First-principles data

## tetragonal Ba5 Bi2 O1 Te1 in No. 123
SevenNet-0+D3(BJ) (machine-learned potential) results
elastic constant C44: 15.19 GPa
Poisson's ratio (Hill average): 0.293
longitudinal speed of sound in a polycrystal: 3.037 km/s
transverse speed of sound in a polycrystal: 1.643 km/s
elastic Debye temperature: 161.3 K

## Zr2Mo3Ni in R-3m
EAM (force field) results
remark: doubtful: it relaxed to a cell whose proportions differ from the given one's by over 8%
elastic constant C44: 76.10 GPa
Poisson's ratio (Hill average): 0.328
longitudinal speed of sound in a polycrystal: 5.840 km/s
transverse speed of sound in a polycrystal: 2.958 km/s
elastic Debye temperature: 382.0 K

## trigonal As4 Ga3 In3 P2 in No. 156
PET-OMAD-S (machine-learned potential) results
elastic constant C44: 26.64 GPa
Poisson's ratio (Hill average): 0.279
Vickers hardness (empirical estimate): 4.703 GPa
longitudinal speed of sound in a polycrystal: 4.439 km/s
transverse speed of sound in a polycrystal: 2.457 km/s
elastic Debye temperature: 280.4 K

## hexagonal Au2 Cu3 Y3 in No. 189
PET-OMat-S (machine-learned potential) results
elastic constant C44: 33.66 GPa
Poisson's ratio (Hill average): 0.336
longitudinal speed of sound in a polycrystal: 3.716 km/s
transverse speed of sound in a polycrystal: 1.846 km/s
elastic Debye temperature: 224.5 K

## Mg3PtPd8 in R-3m
PET-OMAD-S (machine-learned potential) results
elastic constant C44: 23.18 GPa
Poisson's ratio (Hill average): 0.371
longitudinal speed of sound in a polycrystal: 4.615 km/s
transverse speed of sound in a polycrystal: 2.087 km/s
elastic Debye temperature: 274.2 K

## Zr2Sn in P63/mmc
MACE-MPA-0 (machine-learned potential) results
elastic constant C44: 43.15 GPa
Poisson's ratio (Hill average): 0.300
longitudinal speed of sound in a polycrystal: 5.094 km/s
transverse speed of sound in a polycrystal: 2.723 km/s
elastic Debye temperature: 322.1 K

## rhombohedral Al3 Au1 Nb2 in No. 166, in the unit cell of Nb2NiAl3
HSE results
elastic constant C44: 150.5 GPa
Poisson's ratio (Hill average): 0.239
longitudinal speed of sound in a polycrystal: 7.007 km/s
transverse speed of sound in a polycrystal: 4.105 km/s
elastic Debye temperature: 552.7 K

## tetragonal In2 Ta3 Zr3 in No. 107, in the unit cell of Ta3Nb3In2
MACE-MPA-0 (machine-learned potential) results
elastic constant C44: 84.86 GPa
Poisson's ratio (Hill average): 0.391
longitudinal speed of sound in a polycrystal: 4.765 km/s
transverse speed of sound in a polycrystal: 2.014 km/s
elastic Debye temperature: 254.2 K

## tetragonal O6 Ru2 V1 in No. 136, in the unit cell of Ta2VO6
PET-OMat-S (machine-learned potential) results
elastic constant C44: 55.17 GPa
Poisson's ratio (Hill average): 0.236
longitudinal speed of sound in a polycrystal: 5.822 km/s
transverse speed of sound in a polycrystal: 3.423 km/s
elastic Debye temperature: 492.9 K

## hexagonal In3 Pd2 Y1 in No. 191
PET-OMAD-S (machine-learned potential) results
elastic constant C44: 49.54 GPa
Poisson's ratio (Hill average): 0.305
longitudinal speed of sound in a polycrystal: 4.271 km/s
transverse speed of sound in a polycrystal: 2.260 km/s
elastic Debye temperature: 273.9 K

## trigonal As3 Ga1 In7 P5 in No. 156
PET-OMat-S+D3(BJ) (machine-learned potential) results
elastic constant C44: 24.64 GPa
Poisson's ratio (Hill average): 0.294
Vickers hardness (empirical estimate): 4.418 GPa
longitudinal speed of sound in a polycrystal: 4.479 km/s
transverse speed of sound in a polycrystal: 2.417 km/s
elastic Debye temperature: 271.2 K

## rhombohedral As4 In8 N1 Sb3 in No. 160
PET-OMat-S (machine-learned potential) results
elastic constant C44: 17.36 GPa
Poisson's ratio (Hill average): 0.357
Vickers hardness (empirical estimate): 2.089 GPa
longitudinal speed of sound in a polycrystal: 3.380 km/s
transverse speed of sound in a polycrystal: 1.594 km/s
elastic Debye temperature: 171.0 K

## tetragonal Al5 Co2 Rh1 Ru2 in No. 123
HSE results
elastic constant C44: 133.8 GPa
Poisson's ratio (Hill average): 0.235
longitudinal speed of sound in a polycrystal: 7.232 km/s
transverse speed of sound in a polycrystal: 4.255 km/s
elastic Debye temperature: 606.9 K

## tetragonal Ge2 La1 Pt1 Si1 in No. 107
PET-OMat-S (machine-learned potential) results
elastic constant C44: 49.52 GPa
Poisson's ratio (Hill average): 0.311
longitudinal speed of sound in a polycrystal: 4.373 km/s
transverse speed of sound in a polycrystal: 2.289 km/s
elastic Debye temperature: 281.7 K

## cubic Ca1 O8 Sr1 Y4 in No. 216
GGA-PBEsol results
elastic constant C44: 58.07 GPa
Poisson's ratio (Hill average): 0.335
longitudinal speed of sound in a polycrystal: 6.242 km/s
transverse speed of sound in a polycrystal: 3.112 km/s
elastic Debye temperature: 413.2 K

## trigonal As4 Se7 Sn1 in No. 164
rev-vdW-DF2 results
elastic constant C44: 32.50 GPa
Poisson's ratio (Hill average): 0.230